First-principles data

Hf3Ru4Fe (P4/mmm), neutral Ru-on-Hf antisite (8-fold site), 32-atom cell by r²SCAN -> mean outward displacement of first-shell atoms from the defect site -0.008 Å, largest displacement magnitude among host-lattice atoms 0.090 Å
Ga6CoLa (No. 123), neutral La on the Co site (LaCo), 32 atoms per supercell by r²SCAN -> mean outward displacement of first-shell atoms from the defect site 0.404 Å, largest displacement magnitude among host-lattice atoms 0.404 Å
In5RuLa (No. 123), neutral La on the In site (LaIn) (11-fold site), 28 atoms per supercell by r²SCAN -> mean outward displacement of first-shell atoms from the defect site 0.079 Å, largest displacement magnitude among host-lattice atoms 0.190 Å
Nb4Ta2As3P3 (No. 44), neutral As vacancy defect (VAs) (site 1 of 3), 48 atoms per supercell by r²SCAN -> mean outward displacement of first-shell atoms from the defect site 0.002 Å, largest displacement magnitude among host-lattice atoms 0.067 Å
Ti3S4Se2 (P3m1), neutral S vacancy (site 1 of 4), 36-atom cell by r²SCAN+D3(BJ) -> mean outward displacement of first-shell atoms from the defect site 0.215 Å, largest displacement magnitude among host-lattice atoms 0.219 Å
In3Sr2 (No. 43), neutral In vacancy defect (VIn) (10-fold site), 30 atoms per supercell by r²SCAN -> mean outward displacement of first-shell atoms from the defect site 0.012 Å, largest displacement magnitude among host-lattice atoms 0.138 Å
SnPd5Se (No. 123), neutral Sn on the Pd site (SnPd) (11-fold site), 28 atoms per supercell by r²SCAN -> mean outward displacement of first-shell atoms from the defect site 0.006 Å, largest displacement magnitude among host-lattice atoms 0.389 Å
Zn2HgCdS4 (No. 111), neutral Hg on the Zn site (HgZn), 32 atoms per supercell by r²SCAN -> mean outward displacement of first-shell atoms from the defect site 0.196 Å, largest displacement magnitude among host-lattice atoms 0.196 Å